Formula, Symmetry, System, Functional, Remark, Substitution energy [eV]
WSiC2, "P3m1, trigonal", "Al_Si (site 2 of 3), 1 out of 12", r²SCAN+D3(BJ)-ATM, -, 0.03
Y2C2IBr, -, "P_Br in a sheet, 1 out of 4", SevenNet-0 (machine-learned potential), -, 3.07
Sn2Ge2SeTe3, Pm, "In substituting for Sn (8-fold site), 1 in 8", r2SCAN, doubtful: it includes the strain energy of another functional's geometry, 0.27
zincblende beryllium selenide, "F-43m, cubic", "Cl_Se, 1 out of 27", TPSS, doubtful: it includes the strain energy of another functional's geometry, 1.94
AlIn2GaO6, P-6m2, "Zn substituting for In, 1 in 6", PBE, -, 2.29
TaMoN2, "P-3m1, trigonal", "W_Mo, 1 out of 9", PBEsol, -, 0.39
Ge₃As₄, I-43d, "Ge-site Ce, 1 in 12", r2SCAN, -, -2.25
Nb2AsP, Imm2, "C substituting for As, 1 in 9", PBE, -, 2.16